First-principles data

Q: What does LC-ωPBE-D3(BJ)/SMD//B3LYP-D4 give for Si(OH)F2–OSiH3 + H3O⁺(aq) (Si–O acid hydrolysis, SiO2 cluster model) (microsolvated by 6 extra waters, 1 mol/L etchant, associative route) (remark: this method missed its lab check; probably too high, as the hydronium must stay beside the bond)?
A: The largest free energy barrier at 25 °C measured from the reactants or any preceding minimum is 61.6 kJ/mol and the per-bond log10 TST rate (rate in s⁻¹) for 1 M etchant at T = 25 °C is 2.0.

Q: What does r²SCAN+rVV10 give for a shorted capacitor of polar (Pca21) Hf0.5Zr0.5O2 (001) between Nb(110) electrodes (8 cation planes thick, ordered alloy, bcc Nb strained to fit the film, abrupt single-domain model, polarization counted from cubic fluorite, polarized from bottom to top, with one O moved from the film's outermost layer into the electrode at the top interface, one per 79 Å², neutral cell, planes counted from the interface that the polarization points away from) (remark: not checked against measurements)?
A: The local band energy relative to EF in cation plane 1, with the defect minus without is 0.01 eV, the local band energy relative to EF in cation plane 2, with the defect minus without is 0.00 eV, the local band energy relative to EF in cation plane 3, with the defect minus without is 0.00 eV, the local band energy relative to EF in cation plane 4, with the defect minus without is 0.00 eV, the local band energy relative to EF in cation plane 5, with the defect minus without is -0.01 eV and the local band energy relative to EF in cation plane 6, with the defect minus without is -0.01 eV.

Q: What does LAK on r²SCAN geometries give for a Zn atom (bonded to 4 O; 3.48 Å from the defect) at an O vacancy (charge 0; the missing O was bonded to 3 In and 1 Zn; nearest metals Zn at 1.9 Å, In at 1.9 Å, In at 2.1 Å, In at 2.3 Å and Ga at 3.3 Å) in amorphous In-Ga-Zn oxide (In:Ga:Zn = 2:1:3) (remark: such values missed their lab check; a learned potential made the glass)?
A: The ⁶⁷Zn NQCC (C_Q) is 34.4 MHz.

Task: estimate the DD-PBE0 on r²SCAN geometries result for amorphous As2Se3 with one added Ni atom (q = +1, midgap Fermi level, mean over the most stable site in each supercell) (remark: not checked against measurements; a learned potential made the glass; the guest binds to a flaw of the glass in some cells).
Answer: solution energy relative to a free Ni atom -4.01 eV